- NaMnP [#129], (100) face, 7.5 Å film: DFT (PBE) work function 3.29 eV
- MnS2 [#205], (001) face, 5.5 Å film: DFT (PBE) work function 4.62 eV
- NaTl [#221], (110) face, 10.9 Å film: vdW-DF2 work function 2.57 eV
- HfSi, (100) film, about 14 Å thick, with Pd for the outermost Hf: DFT (PBE) work function 4.71 eV
- CuRu3 [#221], (111) face, 6.5 Å film: DFT (PBEsol) work function 5.14 eV
- dhcp Al, (10-10) face, 4.9 Å film: DFT-LDA work function 4.03 eV [lab value: Al (Fm-3m): work function = 4.08 eV (approximate, electrode metal)]
- CeHfN2 [#123], (110) face, 7.1 Å film: DFT (PBEsol) work function 1.87 eV
- MnP-type NiSi [#62], (001) face, 14.0 Å film: DFT (PBEsol) work function 4.57 eV [lab value: NiSi (Pnma): work function = 4.84 eV]
- B2 RuAl, (110) face, 6.4 Å film: r2SCAN meta-GGA work function 4.75 eV
- HfCoNiSi2 [P4/nmm], (100) surface, 3.7 Å film: r2SCAN meta-GGA work function 4.70 eV
- LiZn [#221], (110) face, 4.3 Å film: DFT (PBEsol) work function 3.01 eV
- ordered RuGe0.5Si0.5 [#4], (001) face, 14.3 Å film: DFT (PBEsol) work function 4.63 eV